Computed values

non-crystalline zinc aluminum oxide (Zn<sub>0.73</sub>Al<sub>0.27</sub>O<sub>1.135</sub>) by r2SCAN+rVV10 (remark: a learned potential made the glass; this method failed its lab check; its conductivities tend to be low) → Allen–Feldman (AF) thermal conductivity at T = 300 K 0.752 W m-1 K-1, D<sub>th</sub> at 300 K 0.291 mm²/s
amorphous Zr50Hf30La20 oxynitride with 15% N by r2SCAN+rVV10 (remark: a learned potential made the glass; this method failed its lab check; its conductivities tend to be low) → Allen–Feldman (AF) thermal conductivity at T = 300 K 0.829 W m-1 K-1, D<sub>th</sub> at 300 K 0.348 mm²/s
non-crystalline niobium titanium tellurium oxide (Nb<sub>0.35</sub>Ti<sub>0.07</sub>Te<sub>0.58</sub>O<sub>2.175</sub>) by r2SCAN+rVV10 (remark: a learned potential made the glass; this method failed its lab check; its conductivities tend to be low) → Allen–Feldman (AF) thermal conductivity at T = 300 K 0.628 W m-1 K-1, D<sub>th</sub> at 300 K 0.292 mm²/s
non-crystalline Hf<sub>33.9</sub>Mg<sub>6.5</sub>O<sub>30.4</sub>N<sub>29.2</sub> by r2SCAN+rVV10 (remark: a learned potential made the glass; this method failed its lab check; its conductivities tend to be low) → Allen–Feldman (AF) thermal conductivity at T = 300 K 0.785 W m-1 K-1, D<sub>th</sub> at 300 K 0.317 mm²/s